Calculated properties

At the ωB97M-V//ωB97X-D3(BJ) level, the splitting of a free HNSi molecule into neutral NH and Si fragments (parent molecule: iminosilylene) (remark: not checked against measurements) shows a D_0 of 6.60 eV. At the r²SCAN on r²SCAN+rVV10 geometries level, an unsupported (110) nanosheet of 10 cation layers taken from cubic rock-salt MgO (Fm-3m) (2×2 cell, with 1 × (O replaced by 2 F) on each face per 50 Å² cell) (remark: not checked against measurements) shows a surface energy per unit area (mean of both faces, relative to the crystal and free HF and H2O at 0 K) of 1.32 J/m2, an energy relative to the bulk rock salt (Fm-3m) phase and free HF and H2O at 0 K of 204.5 meV per cation, an oxygen-to-fluorine substitution energy of the bare film per O replaced by 2 F (reactant HF, byproduct H2O, negative if favorable) of -3.703 eV and an absolute vacuum-level difference between the two surfaces of 0.00 eV. At the r²SCAN+rVV10//rev-vdW-DF2 level, HCl* → Cl* + H* on C-precovered Mo(110) (5.3 C/nm²) (surface cell area 1.12 nm²) (remark: the same calculation in rev-vdW-DF2 missed its lab check on clean surfaces' barriers; the surface itself rearranges; the layer rearranges into a lower form than its reference; the layer has a lower arrangement that the search missed; the saddle is mainly another motion than the bond's breaking) shows an ETS − E(separately adsorbed products) of 2.74 eV. According to r²SCAN+rVV10, titanium-doped ZrO2 in the polar Pca2_1 phase, Ti on 6.25% of cation sites ((111) layer under equibiaxial strain of -3%, one Zr30Ti2O64 special quasi-random cell, domain-wall-free switching through Pbcm with oxygen displaced across the cation layers) (remark: this method missed its lab check; real films switch at far lower fields) has an intrinsic Ec from the steepest slope of the path (forward) of 11.0 MV/cm and an intrinsic switching field from the maximum slope of the energy path, backward of 10.4 MV/cm. At the LAK + Landauer transport level, Al at the (11-22)[1-100] symmetric tilt grain boundary in hcp Ru (substituting for Ru, 4.23 solute atoms per nm²) (remark: the same calculation in r2SCAN missed its lab check on pure metals' clean boundaries; may not be converged) shows a ΔRA relative to the clean boundary of 0.238 fΩ m², a resistance–area product (RA) of 0.632 fΩ m², a mean electron reflectivity of 51.6 % and an area-normalized Landauer conductance of 0.8161 ×10¹⁵ S/m². According to hybrid DFT (HSE06), a pair made of a substitutional N dopant and interstitial H in cubic diamond (carbon) (charge +1, spin 1/2, about C3v symmetry, nucleus: N with 1 H at 1.07 Å and 3 C at 1.49 Å, part of the defect, 2.27 Å from the atom with the most spin) has a p-projected spin magnetization within the atom's PAW sphere of 0.192 electrons. At the CCSD(T)//ωB97X-D3(BJ) level, the splitting of a free SiFClBr molecule into neutral SiClBr and F fragments (remark: not checked against measurements) shows a D_0 of 4.63 eV. At the DD-PBE0 level, interstitial F in amorphous In-Zn-O with an In/Zn atomic ratio of 5/1 (site of a threefold-coordinated fluoride anion at charge -1, F–In distances of 2.21, 2.32 and 2.36 Å, Fermi energy at the conduction band edge, with respect to ½F2) (remark: a learned potential made the glass; not checked against measurements; one site in one model) shows a formation energy at charge -1 of -3.24 eV. According to DFT-PBEsol, Li-Sc co-doped wurtzite ZnO with 25% Li and 25% Sc on the cation sites (fully relaxed, single Zn24Li12Sc12O48 SQS) (remark: not checked against measurements) has a cell length a of 3.372 Å and a c-axis length of 4.745 Å. At the DD-PBE0 level, interstitial H in amorphous In-Ga-Zn-O with an In:Ga:Zn atomic ratio of 2:1:2 (structure 6, 161 atoms per cell) (remark: a learned potential made the glass; the activation energy is too high, to judge by measurements) shows a minimax barrier for long-range diffusion starting at the lowest-energy site, charge state +1 of 1.46 eV. At the r²SCAN-D4//ωB97X-D3(BJ) level, the gas-phase dissociative ionization e⁻ + GeCl3(acac) → GeCl3⁺ + acac + 2 e⁻ (acac: acetylacetonato) (remark: not checked against measurements) shows a thermochemical threshold Eth(0 K) of 11.45 eV. According to a collision-limit estimate on PBE0-D3(BJ), the gas-phase reaction In(NHMe)3 → In(NHMe)2 + NHMe (remark: not checked against measurements) has an upper-limit estimate of log10(k∞ / s⁻¹) at T = 200 °C of -7.5, an upper-limit estimate of log10(k∞ / s⁻¹) at T = 300 °C of -2.8 and an upper-limit estimate of log10(k∞ / s⁻¹) at T = 400 °C of 0.5. According to HSE06 on r²SCAN+rVV10 geometries, tin-doped ZrO2 in the polar Pca2_1 phase, Sn on 12.5% of cation sites (fully relaxed, one Zr28Sn4O64 SQS, lowest unconstrained polarization switching pathway found for 32 f.u.) (remark: the saddle is unconfirmed) has a calculated E_gap (at the transition state) of 5.53 eV. According to r²SCAN with half a core hole, the mean spectrum of 8 random O atoms in a-InGaZnO (In:Ga:Zn = 1:1:4) (quenched, defect-free, sample ID 2, 1 eV broadening applied, energy calibrant: measured ZnO peak) (remark: such values missed their lab check; a learned potential made the glass) has an E_onset (O K-edge, σ = 0.25 Mb) of 532.00 eV, a centroid energy of the O K-edge absorption spectrum between 528 and 548 eV of 538.78 eV and an energy of the absorption maximum in the single-peaked O K-edge spectrum of 536.7 eV. According to transition-state theory on r²SCAN+rVV10, the reaction O-[C4H12NSi]* + MoCl5 → O-MoCl4* + [C4H12NSi]Cl at a full inhibitor layer of bis(dimethylamino)dimethylsilane (bound by SiMe2(NMe2)2 + H* → SiC4H12N* + C2H7N; 1.4 per nm²), less one molecule per cell, on Cu2O(100) with a bridging OH density of 5.6 nm⁻², as a model of the native oxide on Cu (in-plane cell area 1.43 nm², pressure of the gas 10 Pa) (remark: not checked against measurements; with estimated vibrations) has a log10(r_net / s⁻¹) per site at 250 °C, competing reactions neglected of -12.3, a log10(r_net / s⁻¹) per site at 400 °C, competing reactions neglected of -6.6 and a log10(r_net / s⁻¹) per site at 550 °C, competing reactions neglected of -2.9. According to ωB97M-V//ωB97X-D3(BJ), the reaction InO(OH)⁺(g) → In(OH)⁺(g) + O(g) (remark: not checked against measurements) has an energy of dissociation at 0 K of 2.21 eV.